First-principles data

clean TiN(100), Cl atom (bonded to Si, and to Ti of the surface; Cl-Si 2.35 Å, Cl-surface Ti 2.52 Å; one of 2 alike) of intact adsorbed SiMeCl3, coverage 0.86 per nm² by r2SCAN ΔSCF on r2SCAN+rVV10 geometries (remark: not checked against measurements; at best metastable, as a reacted form is lower) => core-level Cl 2p3/2 binding-energy shift (relative to Cl bonded to Si in gaseous SiMeCl3, after adding the adsorbate-free surface's work function) -3.99 eV, initial-state part of the Cl 2p3/2 shift (relative to Cl bonded to Si in gaseous SiMeCl3, after adding the adsorbate-free surface's work function) -1.58 eV, final-state (screening) part of the Cl 2p3/2 shift (relative to Cl bonded to Si in gaseous SiMeCl3, after adding the adsorbate-free surface's work function) -2.41 eV
rutile GeO$_{2}$, yttrium at the germanium position (YGe), charge +1, spin 1, about C2v symmetry, nucleus: O with 2 Ge at 1.82 Å and 1 Y at 2.11 Å, 2.88 Å from the atom with the most spin, mean of 2 alike by PBEsol on HSE06 geometries (remark: not a gapped ground state in this method) => isotropic ¹⁷O hyperfine constant A$_{iso}$ -1.08 MHz, axial component of the ¹⁷O hyperfine tensor, (A∥ − A$_{iso}$)/2 -1.74 MHz, N↑ − N↓ in the atom's Voronoi cell 0.025 electrons
adsorbed SiHCl$_{3}$ on the Co/Si-terminated (100) surface of CoSi at a cyclopentadienyl precoverage of 1.9 nm⁻², 1.56 nm² cell by rev-vdW-DF2 => net Bader charge of the adsorbate -0.04 e, adsorption-induced work function change -0.07 eV, maximum harmonic vibrational wavenumber of the adsorbate 2199 cm-1
the reaction HCOOH* → CHOH* + O* on Ir(111) precovered with 1.9 acac per nm², 1.61 nm² cell, acac: acetylacetonate by r2SCAN+rVV10//rev-vdW-DF2 (remark: the same calculation in rev-vdW-DF2 missed its lab check on clean surfaces' barriers) => activation energy (E$_{a}$) relative to the adsorbed reactant state 0.97 eV, E$_{a}$,rev (from separately adsorbed products) 0.92 eV
gas-phase abstraction Al(CH3CH(CH3)O)(CH3)2 + Br → Al(CH3CH(CH3)O)(CH2)(CH3) + HBr by ωB97X-D3(BJ) => entropy of reaction at 298 K and 1 bar 20.5 J/(mol K), ZPE correction to ΔH$_{rxn}$ -17.0 kJ/mol
CO adsorbed on Al-terminated RuAl(100) precovered with 11.2 CO per nm², 1.07 nm² cell by optB88-vdW//rev-vdW-DF2 (remark: the same calculation in rev-vdW-DF2 missed its lab check on clean surfaces) => adsorption energy (negative values indicate binding) -0.12 eV
(Be, Ti)-codoped w-AlN with Be on 8.33% and Ti on 8.33% of cation sites, stress-free, one quasi-random Al40Be4Ti4N48 cell, uniform polarization reversal through the layered hexagonal structure by LDA (remark: not checked against measurements) => polarization switching barrier 123.9 meV per formula unit, energy of the switched state referenced to the as-built state, dopants staying on the same sites -2.8 meV per formula unit, P$_{s}$ along c (ΔP/2) 132.0 μC/cm2
a-GaZnO (Ga:Zn = 1:1), Ga atom (bonded to 4 O; 3.71 Å from the defect) at an O vacancy holding one H (charge -1; as H on metal; the missing O was bonded to 2 Ga and 1 Zn; nearest metals Ga at 1.2 Å, Ga at 1.8 Å, Zn at 2.1 Å, Ga at 3.4 Å and Ga at 3.7 Å) by HSE06 on r2SCAN geometries (remark: such values missed their lab check; a learned potential made the glass; metals trap two of the electrons) => ⁷¹Ga quadrupolar coupling constant C_Q 16.0 MHz